Formula & Method & Remark & Distance to the nearest Pt atom (at the step's foot) [Å] & Bader charge (at the step's foot) [e] & Magnitude of its Hirshfeld spin moment (at the step's foot) [μB] \\
\hline
stepped Pt(100) surface with a single Bi adatom at a close-packed step & r²SCAN+rVV10 & the program warned about an electronic state & 2.74 & 0.82 & 0.00 \\